Simulation summary

r²SCAN gives Ru2Si3 [Pbcn] a magnetic moment per atom of 0.00 Bohr magnetons per atom. r²SCAN+rVV10 gives CdZn2BeTe4 [I-42m] a bulk modulus B of 52 GPa. r²SCAN predicts that Cu$_{2}$MgTiO$_{4}$ [C2/m] has a magnetic moment per atom of 0.00 Bohr magnetons per atom. r²SCAN+rVV10 predicts that the (0001) surface of BaLa2O2N [P-3m1] has a surface energy of 0.97 J/m². HSE06 predicts that CdSnAsP [I212121] has a theoretical VBM–CBM gap of 0.75 eV. r²SCAN predicts that SrPt [Fm$\bar{3}$m] has a ρ of 8.22 g/cc, a ΔE vs. competing phases of 215 meV per atom and an E$_{coh}$ per atom of 4.42 eV per atom. r²SCAN gives InGaF$_{4}$ [Cmcm] a ΔE$_{f}$ of -2.53 eV per atom. r²SCAN predicts that TlRh$_{3}$O$_{6}$ [P$\bar{1}$] has a ΔE$_{f}$ of -0.93 eV per atom. r²SCAN gives LiTa2N3 [C2/m] a ΔE$_{f}$ of -1.29 eV per atom. r²SCAN gives CeHf$_{7}$O$_{16}$ [P$\bar{1}$] a crystal elongation from the Wulff construction of 1.06, a degree of flatness of the equilibrium particle shape of 1.08, a relative area of the most exposed facet family in the Wulff construction of 26 %, an area-averaged γ of the equilibrium crystal shape (ECS) of 1.26 J/m², a ΔE$_{f}$ (5 nm particle) of -3.632 eV per atom and a degree of sphericity of the equilibrium crystal habit of 0.89. r²SCAN predicts that W$_{5}$Ge$_{2}$ [I4/mmm] has a magnetic moment per atom of 0.00 Bohr magnetons per atom. HSE06 gives Heusler Ru$_{2}$TaGa a theoretical VBM–CBM gap of 0.33 eV.